Simulation summary

the aqueous [Ir(OH)₅(H₂O)]⁻ ion (octahedral coordination, spin doublet) was studied in ωB97M-V/SMD//B3LYP-D4 with no outer waters, where its smallest Wiberg bond order among the Ir–OH bonds equals 0.55, its highest WBI among the Ir–OH bonds equals 0.56 and its Ir–O(water) Wiberg bond order equals 0.27.